Simulation summary

Q: What does collision theory for hard spheres 5 Å across give for the homogeneous gas reaction TaI5 + GeH3 → TaI4 + GeH3I (abstraction route) (remark: not checked against measurements; no saddle was found, and the real rate may be far lower)?
A: The log10 of the upper-bound bimolecular rate constant in cm³/(molecule·s) at 100 °C (high-pressure limit) is -9.6, the log10 of the upper-bound bimolecular rate constant in cm³/(molecule·s) at 200 °C (high-pressure limit) is -9.5, the log10 of the upper-bound bimolecular rate constant in cm³/(molecule·s) at 300 °C (high-pressure limit) is -9.5 and the log10 of the upper-bound bimolecular rate constant in cm³/(molecule·s) at 400 °C (high-pressure limit) is -9.4.

Task: estimate the HSE06 ΔSCF on r2SCAN geometries result for an O atom (neighbours Ga at 1.75 Å (which has 4 O), Ga at 1.82 Å (3 O); 2.9 Å from the defect) at an O vacancy holding one H (charge -1; as H on metal; the missing O was bonded to 3 Ga; nearest metals Ga at 1.9 Å, Ga at 1.9 Å, Ga at 2.0 Å, Ga at 2.6 Å and Ga at 3.2 Å) in Ga2O3 in the amorphous state (remark: not checked against measurements; a learned potential made the glass; metals trap two of the electrons; without the cell's charged background, about 0.2 eV higher per unit of positive charge).
Answer: O 1s binding energy relative to the average for oxygen in the defect-free film -0.89 eV

Task: estimate the r2SCAN+rVV10 result for rock salt-type GaN:Zn,Ge (16.7% Zn, 16.7% Ge, relative to all cations) (zero external stress, random alloy modelled by one Ga32Zn8Ge8N48 SQS) (remark: not checked against measurements).
Answer: lattice parameter a 4.221 Å

Q: What does rev-vdW-DF2 on r2SCAN+rVV10 geometries give for one N2 molecule in LaAlO3 in the amorphous state (at one cell's bottleneck, in a ring of 2 Al, 2 La and 4 O atoms, centred 1.66 Å from the nearest atom of the undisturbed glass, closest contact N to O 2.46 Å) (remark: not checked against measurements; a learned potential made the glass; bonds of the glass change; a lower path may be missing)?
A: The ETS − E_gas for permeation (TS: highest point of the easiest path through the glass, gas: free-gas reference state) is 3.24 eV and the energy barrier for diffusion along the easiest path through the glass (highest point minus lowest-energy site) is 2.04 eV.

Task: estimate the TASK result for an As vacancy in the interfacial region between Al2O3 and the In-terminated InAs(001) substrate (8.2 Å into the InAs from interface 2, the lower cation-terminated (001) face of InAs against Al2O3, at a site bonded to 4 In) (remark: one site in one model; the same calculation in HSE06 missed its lab check).
Answer: spacing of the (q/q−1) and (q+1/q) charge transition levels, U_eff = ε(q/q−1) − ε(q+1/q), at q = +2 -0.66 eV, spacing of the (q/q−1) and (q+1/q) charge transition levels, U_eff = ε(q/q−1) − ε(q+1/q), at q = +1 1.29 eV and spacing of the (q/q−1) and (q+1/q) charge transition levels, U_eff = ε(q/q−1) − ε(q+1/q), at q = 0 -0.31 eV

Task: estimate the PBEsol ΔSCF on r2SCAN+rVV10 geometries result for a C atom (in C11H10Co2O5; bonded to 2 C and 2 Co) of the adsorbed product of the step CCTBA → CO* + C11H10Co2O5* (CCTBA dissociates at its Co-C bond) on clean Ir(111) surface (θ = 0.98 nm⁻²) (remark: not checked against measurements; the product may have lower forms).
Answer: core-level C 1s binding-energy shift (relative to C bonded to 2 C and 2 Co in gaseous CCTBA, after adding the adsorbate-free surface's work function) -1.18 eV

Task: estimate the RPBE//rev-vdW-DF2 result for the decomposition of surface-bound N2H4 to surface-bound NH2NH and H on Mo(110) with 1.1 coadsorbed C6H6 per nm² (surface cell area 1.75 nm²) (remark: not checked against measurements).
Answer: ΔEr (each adsorbed species calculated separately) -1.27 eV

Q: What does HSE06 on r2SCAN geometries give for a Zn atom (bonded to 4 O; to 5 O without the defect; 3.69 Å from the defect) at interstitial H (charge -1; as H on metal; nearest metals Zn at 1.6 Å, Zn at 1.7 Å, In at 3.0 Å, Zn at 3.0 Å and In at 3.1 Å) in amorphous InZnO_x (In/Zn = 1/3) (remark: such values missed their lab check; a learned potential made the glass; the structure isn't a minimum in HSE06; usually not the lowest form at this charge)?
A: The ⁶⁷Zn NQCC (C_Q) is 32.2 MHz.

Q: What does RPBE ΔSCF on r2SCAN+rVV10 geometries give for a surface W atom (bonded to 10 W, and to N of the adsorbate; 0.1 Å above the adsorbate-free surface's top heavy atom) beside intact adsorbed NH3 on clean W(110) surface (θ = 0.88 nm⁻²) (remark: its lab check passed, but had no case like this)?
A: The W 4f7/2 BE (vs. EF, one-point calibration to experiment) is 31.33 eV and the W 4f7/2 relative binding energy (substrate line set to zero) is -0.06 eV.

Q: What does RPBE//rev-vdW-DF2 give for the reaction MoF5* → MoF4* + F* on Si-terminated tetragonal MoSi2(112) precovered with 5.6 I per nm² (1.24 nm² cell) (remark: the surface itself rearranges; the layer rearranges into a higher form than its reference, and a lower one may exist; the search may have missed a lower arrangement of the layer; further bonds break past the saddle; the reactant is unbound in this method, so this means little)?
A: The activation energy from the adsorbed reactant is 1.50 eV.

Q: What does HSE06 on r2SCAN geometries give for an extra Rh atom in organosilicate glass (SiCOH) with one methyl group to three Si (mean over cells' lowest sites) (remark: not checked against measurements; the glass is a bond-switching model)?
A: The (+2/+1) defect level above the top of the valence band is 1.13 eV, the (+1/0) defect level above the top of the valence band is 3.38 eV and the (0/-1) defect level above the top of the valence band is 5.51 eV.

Q: What does r2SCAN on HSE06 geometries give for substitutional gold next to substitutional indium in Si-I (charge 0, spin 1, about C3v symmetry, nucleus: Si with 3 Si at 2.34 to 2.36 Å and 1 Au at 2.40 Å, 2.4 Å from the atom with the most spin, mean of 3 alike) (remark: the ground state is unsure)?
A: The Voronoi spin population of the atom is 0.226 electrons.

Q: What does r2SCAN+rVV10//rev-vdW-DF2 give for the dissociation of adsorbed SiBr2Cl2 to adsorbed SiBr2Cl and Cl on Sc/Si-terminated ScSi(010) (unit cell with c < a < b) (remark: the same calculation in rev-vdW-DF2 missed its lab check; it probably has a faster way to split; only an estimate, as no saddle converged; a reactant or product has no intact minimum)?
A: The ETS relative to the gas-phase reactant is -0.45 eV.

Q: What does hybrid DFT (HSE06) give for a substitutional lanthanum impurity at the zirconium site next to an oxygen vacancy defect in zircon (ZrSiO4) (charge -2, spin 1/2, about Cs symmetry, nucleus: O with 1 Si at 1.72 Å and 2 Zr at 2.08 to 2.21 Å, 4.37 Å from the atom with the most spin, mean of 2 alike)?
A: The principal component of A(¹⁷O) with the smallest absolute value is -19.5 MHz, the ¹⁷O principal hyperfine coupling constant (middle by magnitude) is -19.9 MHz, the ¹⁷O A-tensor eigenvalue of largest magnitude is -25.3 MHz and the core spin-polarisation contribution to A_iso(¹⁷O) is 0.87 MHz.

Q: What does r2SCAN+rVV10 give for the reaction O-Mg(C5H5)* + H2O2 → O-Mg(OOH)* + CpH (co-reactant's ligand exchange; following O-H* + MgCp2 → O-Mg(C5H5)* + CpH; the grafted Mg is bonded to one O and one OH of the surface) on (101) surface of α-cristobalite SiO2 with 4.9 Q³ silanols per nm² (1.63 nm² supercell)?
A: The new Mg-O bond length in the product is 1.93 Å.

Task: estimate the PBEsol on r2SCAN geometries result for the model's only Al atom bonded to four Mo and two O in the amorphous Al2O3 in a stack of amorphous Al2O3 film between (110)-oriented molybdenum electrodes (remark: atoms' shifts narrowly missed their lab check; one small model of the interface; the stack has a lower, rebuilt form; the shift's zero is unsure by a few tenths of an eV; the frozen core made Al's shifts 12% off in test molecules).
Answer: initial-state Al 2p binding-energy shift (relative to the mean line 3 to 5.5 Å from the metal in the amorphous Al2O3) 0.01 eV